Calculated properties

Task: estimate the r2SCAN result for a (111)-oriented surface of tungsten iron carbide W6Fe6C (Fd-3m).
Answer: surface energy σ 3.19 J m⁻²

Task: estimate the r2SCAN result for a (130)-oriented surface of Cr2Si2O7 (C2/m).
Answer: surface energy σ 1.33 J m⁻²